First-principles data

Zr$_{4}$HfO (No. 15) by DFT-r2SCAN → R(450 nm) 56 %, R(550 nm) 56 %, R(633 nm) 56 %, R(650 nm) 56 %
Zn$_{2}$Pd$_{6}$As (No. 136) by DFT-r2SCAN → R(450 nm) 52 %, R(550 nm) 57 %, R(633 nm) 59 %, R(650 nm) 60 %
Ga$_{6}$HfSc (No. 123) by DFT-r2SCAN → R(450 nm) 66 %, R(550 nm) 61 %, R(633 nm) 60 %, R(650 nm) 60 %
InCu$_{3}$Ni$_{2}$ (No. 191) by DFT-r2SCAN → R(450 nm) 55 %, R(550 nm) 51 %, R(633 nm) 52 %, R(650 nm) 53 %
InPtCa$_{2}$ (No. 123) by DFT-r2SCAN → R(450 nm) 45 %, R(550 nm) 66 %, R(633 nm) 75 %, R(650 nm) 76 %
SnInAu$_{6}$ (No. 123) by DFT-r2SCAN → R(450 nm) 60 %, R(550 nm) 71 %, R(633 nm) 80 %, R(650 nm) 81 %
Cu$_{4}$MgSc$_{3}$ (No. 166) by DFT-r2SCAN → R(450 nm) 36 %, R(550 nm) 42 %, R(633 nm) 55 %, R(650 nm) 57 %
ZnMg$_{3}$La (No. 11) by DFT-r2SCAN → R(450 nm) 65 %, R(550 nm) 68 %, R(633 nm) 68 %, R(650 nm) 68 %
SnPdTi$_{2}$ (No. 139) by DFT-r2SCAN → R(450 nm) 46 %, R(550 nm) 48 %, R(633 nm) 51 %, R(650 nm) 51 %
InRhNiLa (No. 51) by DFT-r2SCAN → R(450 nm) 49 %, R(550 nm) 49 %, R(633 nm) 55 %, R(650 nm) 56 %
Ga$_{2}$PdCa$_{2}$ (No. 12) by DFT-r2SCAN → R(450 nm) 57 %, R(550 nm) 58 %, R(633 nm) 62 %, R(650 nm) 62 %
PtSc$_{4}$GeO (No. 63) by DFT-r2SCAN → R(450 nm) 42 %, R(550 nm) 47 %, R(633 nm) 47 %, R(650 nm) 47 %